Compound; Case; Method; Remark; Result
bare W(110); "reaction C4H9S* → C4H9* + S* at a full inhibitor layer of butanethiol (bound by BuSH → C4H9S* + ½ H2; 6.1 per nm²), 1.48 nm² cell"; transition-state theory on rev-vdW-DF2//r²SCAN+rVV10; "r2SCAN+rVV10 missed its lab check on layers' densities and losses; the loss may only thin the layer; the product can fall back, so it assumes a further step that takes 1 s; the products may lie far above their lowest places; with estimated vibrations"; "log₁₀ of the net reaction rate per surface site (s⁻¹) at 150 °C, side reactions ignored 3.7; log₁₀ of the net reaction rate per surface site (s⁻¹) at 250 °C, side reactions ignored 2.9; log₁₀ of the net reaction rate per surface site (s⁻¹) at 350 °C, side reactions ignored 2.4; log₁₀ of the net reaction rate per surface site (s⁻¹) at 450 °C, side reactions ignored 2.0"
Ru(0001), with a quarter layer of O in hcp hollows (2×2); "reaction [C6H6N]* + MoCl5 → Cl* + [C6H6N]MoCl4* at a full inhibitor layer of aniline (bound by aniline → C6H6N* + ½ H2; 4.0 per nm²), 1.76 nm² cell, gas at 10 Pa"; transition-state theory on optB88-vdW//r²SCAN+rVV10; "not checked against measurements; an unconfirmed saddle; each molecule is taken to wait as the bound ion; the adsorbed precursor is ionized, so this holds only at about one per cell; the product can fall back, so it assumes a further step that takes 1 s; with estimated vibrations"; "log₁₀ of the net reaction rate per surface site (s⁻¹) at 250 °C, side reactions ignored -10.2; log₁₀ of the net reaction rate per surface site (s⁻¹) at 400 °C, side reactions ignored -7.3; log₁₀ of the net reaction rate per surface site (s⁻¹) at 550 °C, side reactions ignored -7.0"
amorphous HfO2 surface bearing 6.7 OH groups per nm²; "reaction O-H* + Hf(NO3)4 → O-Hf(NO3)3* + HNO3 at a full inhibitor layer of acetic acid (bound by AcOH + OH* → C2H3O2* + H2O; 6.7 per nm²), less one molecule per cell,, in-plane cell area 1.19 nm², pressure of the gas 10 Pa"; transition-state theory on rev-vdW-DF2//r²SCAN+rVV10; "not checked against measurements; a surface atom is drawn up, over an unknown barrier; from a constrained structure, not a true saddle; one patch of a glass that a learned potential made; with estimated vibrations"; "log₁₀ of the net reaction rate per surface site (s⁻¹) at 150 °C, side reactions ignored -3.3; log₁₀ of the net reaction rate per surface site (s⁻¹) at 250 °C, side reactions ignored -3.4; log₁₀ of the net reaction rate per surface site (s⁻¹) at 350 °C, side reactions ignored -3.4"
pristine (100) surface of TiN; "reaction [C6H6N]* + Mo(CO)6 → [C6H6N]Mo(CO)5* + CO at a full inhibitor layer of aniline (bound by aniline → C6H6N* + ½ H2; 4.5 per nm²), in-plane cell area 1.78 nm², pressure of the gas 10 Pa"; transition-state theory on optB88-vdW//r²SCAN+rVV10; "not checked against measurements; from a constrained structure, not a true saddle; the final products' energy is unknown; with estimated vibrations"; "log₁₀ of the net reaction rate per surface site (s⁻¹) at 150 °C, side reactions ignored -60.1; log₁₀ of the net reaction rate per surface site (s⁻¹) at 250 °C, side reactions ignored -49.0; log₁₀ of the net reaction rate per surface site (s⁻¹) at 350 °C, side reactions ignored -41.4"